First-principles data

cubic intermetallic CaCuBi (F4̄3m, no. 216), (110)-oriented surface, 4.7 Å thick film / SOGGA (remark: doubtful: the gap is so narrow that the bands may be crossed or inverted) / theoretical bandgap energy: 0.1 eV